Calculations on Co3La4O12Ru (space group P-1) with r²SCAN+U yield a nearest-neighbour bond length d(Co–O) of 1.95 Å, a nearest-neighbour bond length d(Ru–O) of 1.95 Å and a nearest-neighbour bond length d(La–O) of 2.38 Å. Calculations on CaRh2Zn3 (space group P6/mmm) with r²SCAN yield a volume per atom of 16.9 Å³/atom. With r²SCAN+rVV10, we obtain for C5H10 (space group P2_1/c) a density of states effective mass for electrons of 1.3 mₑ, an effective density of states in the conduction band at room temperature of 3.6e+19 per cm³, a CB1–CB2 separation of 0.46 eV, a hole effective mass m_h* of 3.7 mₑ, a density of states effective mass of holes of 5.7 mₑ and a valence band effective density of states N_v at room temperature of 3.4e+20 per cm³. Calculations on NpSn3 (space group Pm-3m) with r²SCAN yield an electric field gradient V_zz at Sn of 17.8 ×10²¹ V/m² and an EFG asymmetry (Sn) of 0.15. With r²SCAN, we obtain for S6Sc5 (space group C2/m) a luminous transmittance of a 10 nm thick film of 88 %, a bandwidth of hyperbolic dispersion of 0.00 eV and a ⟨ε_2^inter⟩ (800–2500 nm) of 9.2. With r²SCAN+SOC, we obtain for SrSi2B2O8 (space group Pnma) a VB spin splitting of 0.00 meV, a valence-band spin-splitting coefficient α of 0.00 eV Å, a conduction-band spin splitting of 0.00 meV and a spin-splitting parameter α of the conduction band of 0.00 eV Å. With r²SCAN, we obtain for Pt2ZrIn (space group Fm-3m) a volume per atom of 18.1 Å³/atom. Calculations on Cs3Ni3S8Ta2 (space group C2) with r²SCAN+rVV10 yield a valence band effective density of states N_v at room temperature of 2.9e+20 per cm³, a VB1–VB2 splitting in the spin channel of the VBM of 0.22 eV and an absolute VBM↑–VBM↓ separation of 0.43 eV. Calculations on Ba2O6Os (space group Fm-3m) with r²SCAN yield a nearest-neighbour bond length d(Os–O) of 1.85 Å and a nearest-neighbour bond length d(Ba–O) of 2.91 Å. With r²SCAN, we obtain for NiPd (space group Pmma) a 3d-projected local density of states at the Fermi level per eV per nickel atom of 1.04 and a 4d-projected local density of states at the Fermi level per eV per palladium atom of 0.48. Calculations on AgAu2Ga2Y (space group P-3m1) with r²SCAN yield a bulk modulus K of 99 GPa. Calculations on C15H17NO3 (space group P2_1) with r²SCAN+rVV10 yield a nearest-neighbour bond length d(C–H) of 1.08 Å, a nearest-neighbour bond length d(C–N) of 1.27 Å, a minimum C–C interatomic distance of 1.39 Å, a nearest-neighbour bond length d(C–O) of 1.40 Å and a nearest-neighbour bond length d(O–N) of 1.43 Å.